First-principles data

cubic RhSbTe (P2_13, no. 198) by r2SCAN → total magnetic moment per atom 0.00 μ_B/atom
cubic CaZn (Pm-3m, no. 221) by LDA → total magnetic moment per atom 0.00 μ_B/atom